## pristine RuO$_2$(110) surface, etch step *Ru + *OH + HBr(g) → *Ru-Br + H2O(g) (HBr turning OH into H2O; once the site has reacted with 1 HBr), 1.18 nm² cell
r2SCAN+rVV10 results
remark: not checked against measurements; a better way to the gas may need less; no saddle was found; r2SCAN+rVV10's magnetism here may be an artefact
max_(i<j) (E$_j$ − E$_i$) along the reaction path, including desorption: 2.42 eV

## clean GaAs (110), reaction AsH3(g) → AsH2* + H* (dissociative adsorption; AsH2 goes to the Ga atom and H to the N atom) at two bonded surface atoms (bare Ga and bare N), 1.35 nm² cell
transition-state theory on r2SCAN+rVV10 results
remark: this method missed its lab check on barriers
common logarithm of the barrier-crossing frequency per free site, in s⁻¹, from the gas at 1 Torr and 400 °C: 1.1
common logarithm of the barrier-crossing frequency per free site, in s⁻¹, from the gas at 1 Torr and 550 °C: 1.5
common logarithm of the barrier-crossing frequency per free site, in s⁻¹, from the gas at 1 Torr and 700 °C: 1.8
log₁₀ of the first-order rate constant for reaction from the adsorbed state, in s⁻¹, at 400 °C: 6.7
log₁₀ of the first-order rate constant for reaction from the adsorbed state, in s⁻¹, at 550 °C: 7.8
log₁₀ of the first-order rate constant for reaction from the adsorbed state, in s⁻¹, at 700 °C: 8.6

## orthorhombic hafnia (Pca2$_1$), Al-N pair (AlHf–NO), charge +1, spin 1/2, on the O site with 3 Hf at a mean 2.10 Å, about C1 symmetry, nucleus: Hf with 7 O at 2.09 to 2.29 Å, 3.12 Å from the atom with the most spin
r2SCAN on HSE06 geometries results
remark: the electron may be partly the host's own
Voronoi atomic spin population ρ: 0.008 electrons

## Al substituting for Si at the coincidence interface of C54 TiSi2(001) with two sheets of graphene, substituting for Si 1.7 Å from the interface plane, one solute atom per 0.59 nm², matched at 1:4 surface cells, rotated by 0.1°, graphene strained by -2.8% and -3.4%, with a the shortest axis and c the longest
r2SCAN+rVV10 results
remark: not checked against measurements; an idealized interface, with no sites tried inside the graphene
E$_{seg}$ relative to a substitutional site in bulk TiSi$_2$ (negative if bound): -0.31 eV

## cubic boron arsenide, C-H pair (C$_{As}$–H$_{i}$), charge -1, C3v symmetry
DFT-r2SCAN results
remark: further local modes may be missing
H–B bond length at the defect (64-site supercell, single k-point): 1.210 Å
C–B separation averaged over 3 neighbours of the defect's carbon atom (64-site supercell, single-k-point sampling): 1.639 Å
total spin magnetic moment: 1 μ_B

## cubic sodium chloride (Fm$\bar{3}$m), cleavage on the (100) plane, cut between atomic planes 2.80 Å apart, with Na and Cl outermost on both sides
DFT-r2SCAN results
remark: not checked against measurements
separation δ at maximum traction: 0.39 Å

## amorphous In-Ga-Zn oxide (In:Ga:Zn = 1:3:2), H atom (of a hydroxyl; nearest O at 0.993 and 1.56 Å; its O has Zn at 1.91 Å (which has 4 O), Zn at 2.01 Å (4 O), Zn at 2.09 Å (5 O)) at interstitial H (charge +1; as a hydroxyl; nearest metals Ga at 2.3 Å, Zn at 2.4 Å, Zn at 2.4 Å, Ga at 2.7 Å and Zn at 2.7 Å)
HSE06 on r2SCAN geometries results
remark: such values missed their lab check, which had only other elements; a learned potential made the glass
NQCC C_Q for ²H: 0.197 MHz
quadrupolar asymmetry parameter η$_Q$: 0.08

## 2×1-reconstructed Si(100) slab with both atoms of every dimer singly Br-terminated, Cl atom (in Cl2MoO2; bonded to Mo; one of 2 alike) of reacted MoO2Cl2 (turned into BrCl2MoO2 (with Br from the slab, on Si)), coverage 0.85 per nm²
r2SCAN ΔSCF on r2SCAN+rVV10 geometries results
remark: not checked against measurements; other products may be lower; less sure, as electrons probably drifted into a level that the hole pulls down
chemical shift ΔE$_b$ of the chlorine 2p3/2 binding energy relative to chlorine bonded to molybdenum in MoO$_2$Cl$_2$ vapour: -3.08 eV
Cl 2p3/2 BE shift due to final-state effects, referenced to Cl bound to Mo in MoO$_2$Cl$_2$ vapor: -2.34 eV

## a-Al$_2$O$_3$ (7.2 OH/nm²), surface O atom (bonded to H and 2 Al; donating an H bond to O; 2.5 Å below the adsorbate-free surface's top heavy atom) beside intact adsorbed Hf(OEt)4, coverage 0.45 per nm²
HSE06 ΔSCF on r2SCAN+rVV10 geometries results
remark: its lab check passed, but had no case like this; one small patch, and a learned potential made the glass; the surface is metastable, as it has a lower form; a bond of the surface opens
O 1s core-level binding energy (CLBE, from the surface's pre-adsorption vacuum level, aligned to one measured peak): 537.90 eV
XPS chemical shift of O 1s from the substrate component: 1.91 eV

## amorphous SiO2 with 4.1 OH per nm², O atom (in CH5OSi; bonded to H and Si; accepting an H bond from O) of the adsorbed product of the step O-SiHMe(OEt)* + H2O → O-SiHMe(OH)* + EtOH (earlier: SiHMe(OEt)2 binds at O-H and loses OEt as EtOH), coverage 0.69 per nm²
HSE06 ΔSCF on r2SCAN+rVV10 geometries results
remark: its lab check passed, but had no case like this; one small patch, and a learned potential made the glass; the surface is metastable, as it has a lower form; the product may have lower forms
O 1s core-level binding energy (CLBE, from the surface's pre-adsorption vacuum level, aligned to one measured peak): 538.70 eV
XPS chemical shift of O 1s from the substrate component: 0.53 eV

## reaction Ni(Me-amd)2* + H* → Ni(Me-amd)* + HMe-amd* on Ni/Si-terminated NiSi(010) (axes b < a < c), HMe-amd: N,N'-dimethylacetamidine, Me-amd: N,N'-dimethylacetamidinate
harmonic transition-state theory on rev-vdW-DF2 results
remark: this method missed its lab check on barriers; the surface itself rearranges; only an estimate, as no saddle converged
log10(k$_f$/s⁻¹) at 200 °C, per site at unit coverages: 5.4
log10(k$_f$/s⁻¹) at 300 °C, per site at unit coverages: 6.8
log10(k$_f$/s⁻¹) at 400 °C, per site at unit coverages: 7.8
log10 k$_b$ (s⁻¹ per site, unit coverages) at 300 °C: 2.4

## O monovacancy close to the am-SiO$_2$/beta-Ga$_2$O$_3$(010) heterointerface, 1.5 Å into the amorphous SiO2 from interface 1, at a site bonded to 2 Si
TASK results
remark: one site in one model; includes a wider rearrangement of the stack; the same calculation in HSE06 missed its lab check
effective correlation energy U_eff at charge state +1: -2.30 eV